Calculated properties

- KSrBe$_2$(BO$_3$)$_2$F (No. 176): r2SCAN shifted to the HSE06 gap ordinary refractive index at 589 nm 1.60, refractive index n in the crystallographic c direction at λ = 589 nm 1.56
- FeNF$_2$ (No. 12): r2SCAN+U+rVV10 shifted to the HSE06 gap 589 nm refractive index along an indicatrix axis inclined at 12° to a 1.40, real part of the refractive index for E ∥ b at 589 nm 1.43, refractive index at 14° from [001] at a wavelength of 589 nm 1.52
- CsUTeO$_6$ (No. 74): r2SCAN shifted to the HSE06 gap n (E ∥ a, λ = 589 nm) 1.85, real part of the refractive index for E ∥ b at 589 nm 1.89, refractive index n in the crystallographic c direction at λ = 589 nm 1.86
- C$_8$H$_8$Ag$_2$CoN$_6$O$_{11}$ (No. 2): r2SCAN+rVV10 shifted to the HSE06 gap 589 nm refractive index along an indicatrix axis inclined at 25° to a 1.70, refractive index at 589 nm in a direction 41° from the b axis 1.75, refractive index at 589 nm in a direction 53° from the b axis 1.92
- NaBH4 (P42/nmc): r2SCAN shifted to the HSE06 gap ordinary refractive index at 589 nm 1.59, refractive index n in the crystallographic c direction at λ = 589 nm 1.58 [experimental value: NaBH4 (Fm-3m): refractive index 1.547 (at 589 nm); NaBH4 (cubic, Fm-3m): refractive index 1.542 (at 589 nm)]
- RbMnSbTe3 (P21/m): r2SCAN+rVV10 shifted to the HSE06 gap refractive index at 21° from [001] at a wavelength of 589 nm 3.28, 589 nm refractive index along an indicatrix axis inclined at 38° to a 4.33, real part of the refractive index for E ∥ b at 589 nm 4.98
- gadolinium oxide bromide (No. 129): r2SCAN+rVV10 shifted to the HSE06 gap ordinary refractive index at 589 nm 2.06, refractive index n in the crystallographic c direction at λ = 589 nm 1.98
- indium sulphide (No. 169): r2SCAN+rVV10 shifted to the HSE06 gap ordinary refractive index at 589 nm 2.52, refractive index n in the crystallographic c direction at λ = 589 nm 2.47 [experimental value: In2S3 (γ, P-3m1): refractive index 3.06 (300 K, As-doped), refractive index 2.84 (300 K, Sb-doped)]
- Be$_2$B$_{24}$C (No. 21): r2SCAN shifted to the HSE06 gap n (E ∥ a, λ = 589 nm) 2.95, real part of the refractive index for E ∥ b at 589 nm 3.00, refractive index n in the crystallographic c direction at λ = 589 nm 2.91
- Ba$_5$PdSe$_4$ (No. 139): r2SCAN+rVV10 shifted to the HSE06 gap ordinary refractive index at 589 nm 2.68, refractive index n in the crystallographic c direction at λ = 589 nm 2.89
- AlW$_3$O$_8$ (No. 2): r2SCAN+U shifted to the HSE06 gap refractive index at 23° from [001] at a wavelength of 589 nm 2.53, refractive index at 589 nm in a direction 35° from the b axis 2.63, 589 nm refractive index along an indicatrix axis inclined at 32° to a 3.17
- InAlIrO6 (P-31c): r2SCAN shifted to the HSE06 gap ordinary refractive index at 589 nm 3.98, refractive index n in the crystallographic c direction at λ = 589 nm 3.68